Computed values

Within RPBE on r²SCAN geometries, Al migration by the interstitial mechanism in MoN (space group Pnma) (axes b < c < a) (remark: not checked against measurements; the perfect host can distort, which makes this less sure) is found to have a migration energy along [010] of 2.04 eV, a 3D migration barrier of 2.34 eV and a solution energy at the highest saddle point, relative to bulk Al of 8.19 eV.